Crystal & Symmetry & Functional & Formation energy from the elements [eV per atom] \\
\hline
BaAg$_{2}$ZnSn & #44 & r2SCAN & -0.32 \\